{"compound": "hydroxylated α-cristobalite SiO2(101) with 4.9 single silanols per nm²", "system": "etch step (*CH2)2(*O)SiF + HF(g) + HF(g) → (*CH2)(*O)SiF2 + *CH3 + HF(g) (HF breaking the Si-C back bond, with a second HF as the proton's relay; CH2 in place of two of the site's O neighbours), 1.63 nm² supercell", "method": "r2SCAN+rVV10", "remark": "not checked against measurements", "E_coads of both molecules before reaction (negative if bound) [eV]": -1.26, "E_rxn, isolated reactants to isolated products [eV]": -1.07, "ΔE_rxn (separated reactants → adsorbed products, before desorption) [eV]": -1.50, "E_des of the gaseous product [eV]": 0.42}
{"compound": "H-terminated Ge(110) (one H per surface Ge atom)", "system": "etch step (*Ge)(*GeH)2GeH + HF(g) + NH3(g) → (*Ge)(*GeH)2GeF + H2(g) + NH3(g) (HF replacing H, with NH3 as the proton's relay), cell area 1.36 nm²", "method": "HSE06-D3(BJ)//r2SCAN+rVV10 with a ωB97M-V cluster correction", "remark": "not checked against measurements", "E_coads (both molecules before reaction, negative when bound) [eV]": -0.81, "E(separated products) − E(separated reactants) [eV]": -0.32, "ΔE (separated reactants → adsorbed products) [eV]": -0.63, "product desorption energy (total for both gas molecules) [eV]": 0.31}
{"compound": "Si(100)-(2×1) passivated with one H per dimer atom (two per dimer)", "system": "etch step (*Ge)2(*SiH)SiF + HF(g) + H2O(g) → (*Ge)2SiF2 + *SiH2 + H2O(g) (HF breaking the Si-Si dimer bond, with H2O as the proton's relay; Ge in place of two of the site's Si neighbours), 1.18 nm² supercell", "method": "ωB97M-V//r2SCAN+rVV10", "remark": "not checked against measurements", "E_coads of both molecules before reaction (negative if bound) [eV]": -0.77, "E_rxn, isolated reactants to isolated products [eV]": -1.65, "ΔE_rxn (separated reactants → adsorbed products, before desorption) [eV]": -1.89, "E_des of the gaseous product [eV]": 0.24}
{"compound": "β-Si3N4(0001) with OH and NH coverages of 6.0 and 6.0 nm⁻²", "system": "etch step (*N)2(*NH)Si(OH) + HF(g) + HF(g) → (*N)2SiF(OH)···*NH2 + HF(g) (HF adding across the Si-N back bond (to *NH), with a second HF as the proton's relay), cell area 1.50 nm²", "method": "HSE06-D3(BJ)//r2SCAN+rVV10 with a CCSD(T) cluster correction", "remark": "not checked against measurements; the surface is metastable, as it has a lower form", "E_coads (both molecules before reaction, negative when bound) [eV]": -1.00, "E(separated products) − E(separated reactants) [eV]": 0.52, "ΔE (separated reactants → adsorbed products) [eV]": 0.00, "desorption energy of the gas-phase product [eV]": 0.52}